Crystal, Space group, Case, Theory, Remark, Result, experiment
beryllium sulfide (BeS), P6_3/mmc, -, optB86b-vdW, -, formation energy -0.7 eV/atom, BeS (F-43m): formation enthalpy -56.1 kcal/mol (298 K)
Al4Hf6NbTa, C2/m, -, HSE, -, formation energy -0.3 eV/atom, -
InLuNi4, F-43m, -, DFT-LDA, -, volume 13 Å³/atom, -
LiNa2P, P6_3/mmc, -, PET-MAD-S 1.6+D3(BJ) (machine-learned potential), -, bulk modulus 32 GPa, -
Mg2AlGa3O8, R-3m, +3% shear strain between [11-20] and [1-100], r²SCAN, without LO-TO splitting, highest zone-center phonon frequency 718 cm-1, -
Ag2Cd2K2SSe3, P1, -, r²SCAN, -, mean electron effective mass 0.35 m_e, -
Hg4Se4TeZn, I-4m2, -, Stillinger-Weber (force field), -, lowest optical phonon at the zone centre (negative if imaginary) 32.37 cm⁻¹, -
Au6CdPd, I4/mmm, -, r²SCAN, -, volume 17 Å³/atom, -